Calculated properties

compound	space group	case	method	remark	result
SnBi	I-4m2	+3.6% biaxial strain in the (100) plane	WC	-	density of states within about 0.2 eV of the Fermi level 0.520 states/eV per atom; mean Fermi velocity 12.01 10⁵ m/s
hcp Pt	-	-	PBE+SOC	doubtful	density of states within about 0.2 eV of the Fermi level 1.671 states/eV per atom